Computed values

Calculations on AgInFe2Te4 in I-42m with DFT (PBEsol) yield a lattice constant a of 6.140 Å, a lattice constant c of 12.21 Å, a density of 6.092 g/cm³, a mean distance to the nearest neighbour of 2.600 Å, a shortest distance from Fe to its first shell of neighbours of 2.539 Å and a longest distance from Fe to its first shell of neighbours of 2.539 Å. With DFT (PBEsol), we obtain for YGaAl4N6 in Cm (+4.5% biaxial strain in the (100) plane, other dimensions held) a mean distance to the nearest neighbour of 1.961 Å, a shortest distance from Ga to its first shell of neighbours of 1.954 Å and a longest distance from Ga to its first shell of neighbours of 2.074 Å.